At the PBE level, the (11-20) surface of TiVC2 [R-3m] (4.5 Å film) shows a surface energy σ of 3.41 J m-2.

At the rVV10 level, Ge₄STe₃ [Pm] shows a B0 of 33 GPa.

According to PBEsol, a substitutional N impurity at the O site (site 4 of 5) in MgZn₄O₅ [R3m] (doped with 6.67% nitrogen) has a lattice parameter a of 3.227 Å, a unit-cell parameter c of 39.62 Å, an average bond length at the dopant site (4 nearest neighbors) of 1.995 Å and a relative change in volume per atom of 0.603 %.

According to PBEsol, the (11-20) surface of NiAgIn [P3m1] (6.6 Å film) has a surface energy σ of 1.04 J m-2.

According to rev-vdW-DF2, 1T-TaS2 [P-3m1] (remark: doubtful: it includes the strain energy of another functional's geometry) has an E_f of -1.18 eV/atom. When TaS2 (phase not stated) is measured, the formation enthalpy is -84.6 kcal/mol (298 K).

According to r²SCAN, a neutral missing Sn atom (8-fold site) in Ni₇Sn₄ [P6̄m2] (cell size N_atoms = 33) has a density of states within about 0.4 eV of the Fermi energy of 0.624 states/eV per atom.

According to PBEsol, a neutral missing Si atom (next to 1 Mo, 5 Si and 4 W) in WMoSi₄ [P4/mmm] (cell size N_atoms = 24) has a density of states within about 0.4 eV of the Fermi energy of 0.349 states/eV per atom.

At the PBE0 level, a neutral missing O atom in alpha-Rh₂O₃ (cell size N_atoms = 40) shows a calculated largest spacing between adjacent energy levels near the Fermi level of 1.945 eV and a calculated HOMO-LUMO energy gap ΔEHL of 1.945 eV. Measurements on undoped Rh2O3 (I, R-3c) find a band gap of 1.4 eV.

According to r²SCAN, a substitutional In impurity at the Au site in B2 AuZn [Pm3̄m] (doped with 6.25% indium) has a density of states within about 0.4 eV of the Fermi energy of 0.224 states/eV per atom.

At the rev-vdW-DF2 level, a neutral Pd interstitial in PdTaNbS6 [Cm] (27-atom cell) shows a density of states within about 0.4 eV of the Fermi energy of 0.236 states/eV per atom.

According to SevenNet-0 (machine-learned potential), Na₄SnO₃ [Cc] has an average volume per atom of 17.3 Å³ per atom.

According to AM05, a γ-Y₂Si₂O₇(0 1 0) slab (16.2 Å thick film) has an IP of 6.20 eV.